First-principles data

With r2SCAN+rVV10, we obtain for an As dangling bond (backed by two Ga and one In) near the interface of Al2O3 on In0.5Ga0.5As(110) (1.0 Å into the In0.5Ga0.5As from interface 1, the upper (110) face of In0.5Ga0.5As against Al2O3, total charge 0, reaction: As• + H2O → As-OH + H) (remark: one path at one site in one model; the released atom ends up bonded, not free; an end point may not be fully relaxed; the path dips below its start; not checked against measurements) a reaction energy, ΔE of 1.13 eV.

With HSE06 hybrid DFT, we obtain for an In dangling bond with two As and two O back-bonds close to the interface between Al₂O₃ and the In-terminated InAs(001) surface (1.0 Å into the InAs from interface 1, the upper cation-terminated (001) face of InAs against Al2O3, total charge 0, reaction: In-H → bare In + H in a nearby bond) (remark: one path at one site in one model; the atom ends bonded to another, not bare; the bonds that change differ from those named; an end point may not be fully relaxed; the path dips below its start; not checked against measurements) a reaction energy, ΔE of 0.14 eV.

Calculations on a C dangling bond (backed by three Si, a C adatom on the hollow site) near the interface of SiO2 on the polar faces of 4H-SiC (model 3) (0.5 Å into the amorphous SiO2 from interface 1, the Si face, (0001), of 4H-SiC against SiO2, total charge 0, reaction: C• + H2 → C-H + H) with LC-ωPBE (remark: one path at one site in one model; the reactants have a lower arrangement; the products have a lower arrangement; the same calculation in HSE06 missed its lab check) yield a reaction energy, ΔE of -0.42 eV.

Calculations on an N vacancy near the interface of SiO₂ on the polar faces of Al₀.₂₅Ga₀.₇₅N (3.9 Å into the Al0.25Ga0.75N from interface 1, the metal face, (0001), of Al0.25Ga0.75N against SiO2, total charge +1, reaction: the N vacancy + H2 → 2 H on its cations) with r2SCAN meta-GGA (remark: one path at one site in one model; the H2 is bound to the site; an end point may not be fully relaxed; the path dips below its end; not checked against measurements) yield a reaction energy, ΔE of -1.68 eV.

Calculations on a regular Hf-O bond near the interface of HfO2 on Ge(001) (1.8 Å into the amorphous HfO2 from interface 1, the upper (001) face of Ge against HfO2, total charge 0, reaction: Hf-O + H2 → Hf-H + H-O) with HISS (remark: one path at one site in one model; an end point may not be fully relaxed; not checked against measurements) yield a reaction energy, ΔE of 1.13 eV.